{"formula": "tetragonal Ca₂Ru₄B₂SnSi₃", "sg": "I4mm", "xc": "BEEF-vdW", "remark": "doubtful: it includes the strain energy of another functional's geometry", "mixing energy relative to CaRu₂BSi₂ and CaRu₂BSn₂ in the P4/mmm structure [meV atom⁻¹]": 14.21}
{"formula": "tetragonal CaRu₂BSnSi", "sg": "P4mm", "xc": "BEEF-vdW", "remark": "doubtful: it includes the strain energy of another functional's geometry", "mixing energy relative to CaRu₂BSi₂ and CaRu₂BSn₂ in the P4/mmm structure [meV atom⁻¹]": -31.21}